First-principles data

Formula & Symmetry & Case & Functional & Remark & Density of states within about 0.4 eV of the Fermi energy [states/eV per atom] \\
\hline
PtIrSi$_{2}$ & Pmn2$_{1}$ & Ru$_{Ir}$, 25% Ru doping & r2SCAN meta-GGA & doubtful: the average over energy may be far from the value at the Fermi level itself, and can even change the other way & 0.169 \\
Sn$_{2}$CdAu & P$\bar{3}$m1 & Pb$_{Cd}$, 1 of 9 replaced & DFT (PBEsol) & - & 0.364 \\
Al$_{6}$Pt$_{3}$Ir & P3m1 & neutral Vac$_{Pt}$ (site 1 of 3), 30-atom simulation cell & DFT (PBEsol) & - & 0.268 \\
C40 vanadium disilicide & P6$_{4}$22 & Ti$_{V}$, 16.7% Ti doping & WC & - & 0.417 \\